First-principles data

1. monoclinic Al8P7As (Cm): GFN1-xTB (tight binding) (remark: without LO-TO splitting) ω_max(Γ) 389 cm-1
2. Sc3AlN4 (Cmmm): LDA (remark: without LO-TO splitting) ω_max(Γ) 709 cm-1